Y₂Cu₃In₅ in Ibam, orthorhombic | r2SCAN | average Bader volume of Y: 18.1 Å³ | average Bader volume of Cu: 18.2 Å³ | average Bader volume of In: 24.2 Å³